Task: estimate the LAK on r2SCAN geometries result for an O atom (bonded to 1 Ga and 2 Zn; 2.92 Å from the defect) at interstitial H (charge +1; as a hydroxyl; nearest metals Zn at 2.4 Å, Ga at 2.5 Å, Zn at 2.7 Å, Zn at 3.3 Å and Zn at 3.3 Å) in a-InGaZnO4 (low density, 4.75 g/cc) (remark: such values missed their lab check; a learned potential made the glass; includes a lasting rearrangement of the glass).
Answer: C_Q(¹⁷O) 5.34 MHz

Q: What does PBEsol ΔSCF on r2SCAN+rVV10 geometries give for a Cl atom (bonded to Al and 2 Ru of the surface) of reacted MoCl5 (split into Cl4Mo (on Al and Ru) and Cl (on Al and Ru)) on bare RuAl(110) surface (areal coverage of 1.00 per square nanometer) (remark: its lab check passed, but had no case like this; other products may be lower)?
A: The Cl 2p3/2 XPS peak position on a Fermi-referenced binding-energy scale calibrated with one measured line is 199.05 eV.

Q: What does transition-state theory on HSE06-D3(BJ)//r2SCAN+rVV10 give for HfCl4 adsorbed on a full inhibitor layer of butyl(dimethylamino)dimethylsilane (bound by SiMe2(nBu)(NMe2) + H* → SiC6H15* + C2H7N; 2.1 per nm²) on OH-terminated amorphous SiO2 (4.1 OH nm⁻²) (1.45 nm² slab cell, gas phase at 10 Pa) (remark: not checked against measurements; one patch of a glass that a learned potential made; the slab has a lower form; with estimated vibrations)?
A: The log10(equilibrium coverage) of the molecularly adsorbed species at 250 °C, as a fraction of sites and with reactions neglected is -4.2.

Task: estimate the r2SCAN+rVV10 result for the reaction [C5H7O2]* + Hf(NMe2)4 → NMe2* + [C5H7O2]Hf(NMe2)3* (Hf(NMe2)4 = tetrakis(dimethylamido)hafnium) at a full inhibitor layer of acetylacetone (enol) (bound by Hacac + OH* → C5H7O2* + H2O; 2.8 per nm²) on native cobalt oxide, modelled as wurtzite CoO(0001) with 5.7 bridging OH/nm² (1.40 nm² supercell) (remark: an unconfirmed saddle; other bonds change too).
Answer: Bader charge on the reacting Co atom in the transition state 1.23 e, Bader charge on the reacting O atom in the transition state -1.26 e, Bader charge on the reacting Hf atom in the transition state 2.52 e and Bader charge on the reacting N atom in the transition state -1.18 e

Task: estimate the ωB97M-V//PBE0-D3(BJ) result for the gas-phase reaction PtF5 → PtF4 + F (remark: not checked against measurements; unsure, as CCSD(T) disagrees; spin-orbit coupling is treated only roughly).
Answer: bond dissociation energy at 298 K (as an enthalpy) 125.5 kJ/mol, reaction free energy at 298 K and 1 bar 87 kJ/mol, reaction free energy at 500 K and 1 bar 60 kJ/mol and reaction free energy at 700 K and 1 bar 33 kJ/mol

Q: What does CCSD(T)//ωB97X-D3(BJ) give for the reaction CHFClBr(g) + e⁻ → CHFCl⁺(g) + Br(g) + 2e⁻?
A: The thermochemical threshold at 0 K is 11.14 eV.

Task: estimate the optB88-vdW//rev-vdW-DF2 result for atomic bromine adsorbed on molybdenum (110) with iodine preadsorbed at 5.3 atoms/nm² (surface cell area 1.12 nm²) (remark: the same calculation in rev-vdW-DF2 missed its lab check on clean surfaces; the layer rearranges into a higher form than its reference, and a lower one may exist).
Answer: binding energy to the surface (negative if bound) -3.28 eV and adsorption energy relative to that on the clean surface (positive = destabilized) 0.74 eV

Q: What does transition-state theory on HSE06-D3(BJ)//r2SCAN+rVV10 give for tetrakis(ethylmethylamido)hafnium adsorbed on a full inhibitor layer of bis(dimethylamino)dimethylsilane (bound by SiMe2(NMe2)2 + H* → SiC4H12N* + C2H7N; 1.7 per nm²), less one molecule per cell, on OH-terminated amorphous HfO2 (6.7 OH nm⁻²) (1.19 nm² supercell) (remark: not checked against measurements; crowded by its periodic images; one patch of a glass that a learned potential made; with estimated vibrations)?
A: The Arrhenius Ea for molecular desorption at 250 °C is 1.63 eV, the log10 of the rate coefficient for molecular desorption in s⁻¹ at 150 °C is 1.0, the log10 of the rate coefficient for molecular desorption in s⁻¹ at 250 °C is 4.7 and the log10 of the rate coefficient for molecular desorption in s⁻¹ at 350 °C is 7.2.